First-principles data

half-Heusler VFeSb (on the lattice of NbFeSb) was studied in LDA (VWN), where its largest atomic spin magnetic moment equals 0.000 Bohr magnetons.

Fe3SeO6 (P-1) was studied in r2SCAN, where its largest atomic spin magnetic moment equals 3.740 Bohr magnetons.